Simulation summary

According to r²SCAN, LiSi4Ti4 (Pm) has a formation energy of -0.51 eV/atom.